Computed values

r2SCAN predicts that a Zr3Al3N(111) slab (#227) has a surface energy of 1.70 J/m².
r2SCAN+rVV10 predicts that Ge8Se7S (P-1) has a volume of 23.4 Å³ per atom.
PBEsol gives BiSc4Se3 (#47) a shear modulus of 42 GPa and a Young's modulus of 107 GPa.
the study of a defect (r2SCAN+rVV10, against HSE06's band edges) predicts that interstitial O in HgCd2Te3 (Cc) has a defect's formation energy in mid-gap, under the growth that favours it of 1.57 eV and an interstitial's formation energy in mid-gap, from its element of -0.23 eV.
HSE06 predicts that Bi2SeS2 (#62) has a theoretical band gap of 1.81 eV.
HSE06 gives vacancy-ordered double perovskite cesium hafnium iodide a theoretical least direct gap of 3.14 eV and a theoretical band gap with spin-orbit coupling of 2.89 eV.
r2SCAN+rVV10 predicts that Sr2CdP2 (#36) has a formation energy of -1.10 eV per atom.
HSE06 predicts that BaAg2Hg2O4 (#125) has a theoretical least direct gap of 2.46 eV and a theoretical band gap with spin-orbit coupling of 1.96 eV.
HSE06+D3 predicts that CuBS2 (I-42d) has a formation energy of -0.49 eV per atom.
r2SCAN gives PdCrTe4 (#10) a largest atomic moment of 3.04 μB, a magnetisation of 0.00 T, a size of the spin polarisation at Fermi level of 0.00 % and a lead of parallel spins over the best other order of -22 meV per magnetic atom.
the study of adsorption in HSE06 (starting from r2SCAN's structures) gives the (201) surface of Ni3O4 (Cmmm) an adsorption energy of OH by HSE06 of 1.89 eV.
r2SCAN predicts that Bi8In4Nb3TcO28 (#1) has a density of 7.76 g/cm³, an energy above competing phases of 20 meV/atom and a cohesive energy of 4.87 eV/atom.
HSE06 gives clinopyroxene MgFeSi2O6 (#15) a theoretical band gap of 3.48 eV.
r2SCAN predicts that Nd2PtSi2 (C2/m) has a shear modulus of 48 GPa and a Young's modulus of 124 GPa.
r2SCAN with the RPA's correction gives a neutral V_O center in cubic BaNbO3 an energy of a vacancy of O with the RPA's correction of 6.70 eV.
HSE06+D3 gives Bi2TeS2 (R3m) a magnetic moment of 0.00 μB per atom.
HSE06 predicts that CaAlO(BO3) (#37) has a theoretical band gap of 6.63 eV.
HSE06 gives HfSi53 (#216) a volume of 20.4 Å³ per atom.
r2SCAN gives calcium hydroxide (#14) a theoretical band gap of 5.17 eV.
r2SCAN gives SrPdCd2 (#63) a magnetic moment of 0.00 μB per atom.
the study of a defect (r2SCAN, against HSE06's band edges) predicts that Cr on Ir's site in Ir3Si5 (P21/c) has a defect's formation energy in mid-gap, under the growth that favours it of 0.29 eV.
r2SCAN predicts that Ca2Au4Zn3 (Cmcm) has a density of 10.48 g/cm³, an energy above competing phases of 49 meV/atom, a cohesive energy of 3.00 eV/atom and a states at Fermi level of 0.37 per eV per atom.
r2SCAN predicts that Mo4Co2C (#227) has a shear modulus of 136 GPa and a Young's modulus of 351 GPa.
r2SCAN predicts that an O_i center in VMo2C2 (#166) has a binding energy of one added O atom of 1.43 eV, a volume that one added O atom takes up of 4.6 Å³ and a change of the cell's net moment with one O atom added of 0.00 μB.
r2SCAN+rVV10 gives La3SiBr3 (#214) a shear modulus of 19 GPa and a Young's modulus of 49 GPa.
In the lab, Rh2O3 (R-3c) shows an optical gap of 1.22 eV (corundum, 298 K, indirect, reflectance). HSE06 gives Rh2O3 (R-3c) a theoretical band gap of 2.53 eV.
r2SCAN gives Zn3MoN4 (Pmn21) a density of 5.97 g/cm³, an energy above competing phases of -128 meV/atom and a cohesive energy of 4.01 eV/atom.
r2SCAN+rVV10 gives Nb2Co3Ge (#194) a volume of 13.5 Å³ per atom.
Experiment gives Sb (amorphous, IV, explosive) a formation enthalpy of 2.54 kcal/mol, or 0.11 eV/atom (298 K, relative to crystalline Sb III). r2SCAN gives rhombohedral Sb (R-3m) a formation energy of 0.00 eV per atom.
revTPSS predicts that FeCoP (#62) has a largest atomic moment of 1.70 μB, a magnetisation of 0.75 T, a size of the spin polarisation at Fermi level of 31 % and a lead of parallel spins over the best other order of 99 meV per magnetic atom.
r2SCAN predicts that a Bi5Ir2O12(10-1) slab (#12) has an adsorption energy of whole H2 in r2SCAN of -0.08 eV.
r2SCAN gives a NiAs-type palladium antimonide(10-11) slab a work function of 4.71 eV.